Q: What does r2SCAN+rVV10 give for GeSbSe (C2/m, no. 12)?
A: The electron affinity of the monolayer is 4.28 eV, the layer thickness between outermost atomic planes is 3.37 angstrom, the basal spacing of the crystal is 5.82 angstrom and the shortest interlayer contact distance d_min is 3.58 angstrom.

Task: estimate the r2SCAN+U+rVV10 result for Co2ClF3 (C2/m).
Answer: electron affinity of the monolayer 3.90 eV, layer thickness between outermost atomic planes 3.49 angstrom, basal spacing of the crystal 5.16 angstrom and shortest interlayer contact distance d_min 3.19 angstrom